DFT results

crystal  symmetry  method  remark  energy of formation [eV per atom]
MnFePd3Ni3  P-4m2  DFT-PBE  -  -0.10
DyNiB4  I4/mmm  DFT-PBE  -  -0.58
GaBiO2Te  I4mm  DFT-PBE  -  -0.79
ordered Na0.5Li0.5Ti2O4  F-43m  MACE-MPA-0 (machine-learned potential)  -  -2.94
ordered InSbSe0.5Te2.5  Cm  PBE+D3(BJ)  -  -0.14
Co3In2P2  R-3m  DFT-PBEsol  -  -0.17
PtPdSi  F-43m  SevenNet-l3i5 (machine-learned potential)  -  -0.72
CoNi3Ge2Si2  Pm  DFT-PBE  doubtful: it includes the strain energy of another functional's geometry  -0.38